Simulation summary

parallel-plate capacitor of wurtzite-type Al0.67Sc0.33N(0001) with both Pt(111) plates grounded, tFE = 8 cation layers, ordered alloy (minority-cation zigzag chains), Pt (fcc) strained to the FE, abrupt interfaces, single domain / LDA on r²SCAN+rVV10 geometries (remark: the same calculation in r2SCAN+rVV10 missed its lab check; includes any change in the interface's bonding) / ΔφBn on switching P from pointing toward the electrode to pointing away from it: -0.31 eV
a shorted capacitor of tetragonal (P4mm) PbTiO3 (001) between Pt(001) electrodes, 17 cation planes thick, ending in TiO2, fcc Pt strained to fit the film, abrupt single-domain model / TASK on r²SCAN+rVV10 geometries (remark: the same calculation in r2SCAN+rVV10 missed its lab check; includes any change in the interface's bonding) / ΔφBn on switching P from pointing toward the electrode to pointing away from it: 0.56 eV
shorted BaTiO3 FeCAP (P4mm phase, (001) orientation) with SrO-terminated SrRuO3(001) on both sides, monodomain ferroelectric of 25 cation planes with TiO2 terminations, cubic-perovskite-type SrRuO3 epitaxially strained to it, atomically sharp interfaces / r²SCAN+rVV10 (remark: this method missed its lab check; a band edge is near the Fermi level in r2SCAN+rVV10, so carriers may spill into the film; includes any change in the interface's bonding) / ΔφBn on switching P from pointing toward the electrode to pointing away from it: 0.91 eV / change in electron barrier height on polarisation reversal (away from the electrode minus towards it, rescaled to a thick film): 1.21 eV / effective interfacial screening length: 0.155 Å
shorted FeCAP made of (001)-oriented Pca21 Hf0.5Zr0.5O2 and (111)-oriented, titanium-terminated TiN electrodes, 8 cation planes thick, ordered alloy, rock-salt TiN strained to fit the film, abrupt single-domain model, polarization counted from cubic fluorite, with 1/2 O added for each outermost cation at its top interface, at the bottom electrode / RPBE on r²SCAN+rVV10 geometries (remark: the same calculation in r2SCAN+rVV10 missed its lab check; includes any change in the interface's bonding) / ΔφBn on switching P from pointing toward the electrode to pointing away from it: 0.32 eV
a shorted capacitor of polar (Pca21) Hf0.5Zr0.5O2 (111) between Ru(0001) electrodes, 6 cation planes thick, ordered alloy, hcp Ru strained to fit the film, abrupt single-domain model, polarization counted from cubic fluorite, with Nb in place of all the outermost cations and 1/2 O added for each outermost cation at its top interface, at the top electrode / TASK on r²SCAN+rVV10 geometries (remark: the same calculation in r2SCAN+rVV10 missed its lab check; includes any change in the interface's bonding) / ΔφBn on switching P from pointing toward the electrode to pointing away from it: -0.55 eV
orthorhombic (Pca2_1) Hf0.5Zr0.5O2(001) ferroelectric capacitor with W(110) electrodes at zero bias, 8 cation planes thick, ordered alloy, bcc W strained to fit the film, abrupt single-domain model, polarization counted from cubic fluorite, with 1 O added for each outermost cation at its top interface, at the bottom electrode / LDA on r²SCAN+rVV10 geometries (remark: the same calculation in r2SCAN+rVV10 missed its lab check; includes any change in the interface's bonding) / ΔφBn on switching P from pointing toward the electrode to pointing away from it: -0.36 eV
a shorted capacitor of wurtzite AlN (0001) between Pt(110) electrodes, 8 cation planes thick, fcc Pt strained to fit the film, abrupt single-domain model / TASK on r²SCAN+rVV10 geometries (remark: the same calculation in r2SCAN+rVV10 missed its lab check; an electrode reconstructed; includes any change in the interface's bonding) / ΔφBn on switching P from pointing toward the electrode to pointing away from it: 0.16 eV
orthorhombic (Pca2_1) HfO2(001) ferroelectric capacitor with Ag(111) electrodes at zero bias, 8 cation layers thick, fcc Ag strained to match the film, abrupt interfaces, single domain, polarization referenced to cubic fluorite / LDA on r²SCAN+rVV10 geometries (remark: the same calculation in r2SCAN+rVV10 missed its lab check; includes any change in the interface's bonding) / ΔφBn on switching P from pointing toward the electrode to pointing away from it: 0.39 eV